Calculated properties

With r2SCAN meta-GGA, we obtain for CaCuAgIn (F-43m) a mean density of states in a window of roughly ±0.2 eV centred on E_F of 0.426 states/eV per atom and an average v_F of 8.109 10⁵ m/s.
With HSE06 hybrid DFT, we obtain for CaTi2Pt3 (P4/mmm) a mean density of states in a window of roughly ±0.2 eV centred on E_F of 0.556 states/eV per atom.
Calculations on tetragonal CaYPt2 (P4/mmm) with GGA-PBEsol yield a mean density of states in a window of roughly ±0.2 eV centred on E_F of 0.420 states/eV per atom and an average v_F of 7.045 10⁵ m/s.
Calculations on HfTiCu (P4/nmm) with vdW-DF3-opt2 yield a mean density of states in a window of roughly ±0.2 eV centred on E_F of 0.622 states/eV per atom.